Calculated properties

Formula  System  Functional  Remark  Et − EV (+2/0, o-HfO2) [eV]
O vacancy near the interface of orthorhombic HfO2(100) on amorphous SiO2  depth into orthorhombic HfO2 from interface 1: 0.7 Å  HISS  one site in one model; the defect moves or rebonds away from this site; the same calculation in HSE06 missed its lab check  5.95